First-principles data

| Compound | System | Functional | Remark | Stable charge state q at E_F = E_V (GaN) [e] | Lowest-energy charge state with the Fermi level at the GaN CBM [e] |
|---|---|---|---|---|---|
| interstitial O near the interface of Al2O3 on GaN(0001) | 3.2 Å into the GaN from interface 1, the Ga face, (0001), of GaN against Al2O3, bonded to 4 Ga at charge +2, bonded to 2 Ga + 1 N at charge 0 | HISS | one site in one model; shallow levels aren't counted; includes a wider rearrangement of the stack; the defect moves or rebonds away from this site | 2 | 0.00 |